At the rev-vdW-DF2 level, N3I (Cmc21) (4 GPa) shows a theoretical VBM–CBM gap of 1.12 eV.